First-principles data

[r²SCAN with semicore states] a-InGaZnO (In:Ga:Zn = 10:1:1), In atom (bonded to 6 O at 2.10 to 2.50 Å), melt-quench model no. 5, without defects (remark: such values missed their lab check, which had only other elements; a learned potential made the glass): C_Q (e²qQ/h) of ¹¹⁵In = -236 MHz